Computed values

Hf<sub>2</sub>SSe<sub>2</sub>Te in P3m1 by PBE+D3(BJ) (remark: doubtful) → density of states within about 0.4 eV of the Fermi level 0.181 states/eV per atom
WTi3C4 in C2/m by PBE → density of states within about 0.4 eV of the Fermi level 0.276 states/eV per atom
HfTiN2 in P4/mmm, O substituting for N (next to 2 Hf and 4 Ti), 1 in 16 by PBEsol → density of states within about 0.4 eV of the Fermi level 0.375 states/eV per atom
RuCu<sub>2</sub>Al<sub>6</sub> in P-3m1, Pd<sub>Cu</sub> center, 1 in every 8 substituted by PBEsol → density of states within about 0.4 eV of the Fermi level 0.386 states/eV per atom
covellite CuS in P6<sub>3</sub>/mmc by PBE → density of states within about 0.4 eV of the Fermi level 0.307 states/eV per atom
Sr<sub>2</sub>CuO<sub>4</sub> in I4/mmm, N<sub>O</sub> center (next to 1 Cu), 1 in every 20 substituted by PW91 → density of states within about 0.4 eV of the Fermi level 0.487 states/eV per atom
In3GaAs2Sb2 in Pm, Sn substituting for Sb (4-fold site), 12.5% Sn by optB88-vdW → density of states within about 0.4 eV of the Fermi level 0.380 states/eV per atom
SrGa<sub>2</sub> in P6/mmm, neutral V<sub>Sr</sub> center, 24-atom supercell by BLYP → density of states within about 0.4 eV of the Fermi level 0.524 states/eV per atom
HfTiC<sub>2</sub> in P3m1 by LDA → density of states within about 0.4 eV of the Fermi level 0.118 states/eV per atom
PtPdGeSi in Pm, Ga<sub>Ge</sub> center (site 2 of 2), 12.5% Ga doping by PBEsol → density of states within about 0.4 eV of the Fermi level 0.267 states/eV per atom
MoN in P6<sub>3</sub>/mmc, In<sub>Mo</sub> center (site 2 of 2), 1 in every 16 substituted by PBE → density of states within about 0.4 eV of the Fermi level 0.405 states/eV per atom
NbW<sub>2</sub>CrP<sub>2</sub> in P4mm, Hf<sub>Nb</sub> center, 1 in every 4 substituted by PBE → density of states within about 0.4 eV of the Fermi level 0.539 states/eV per atom